Simulation summary

Task: estimate the SCAN result for YAuO2 [P63/mmc] (+1.5% uniaxial strain along [11-20]).
Answer: mean electron mass 0.40 electron masses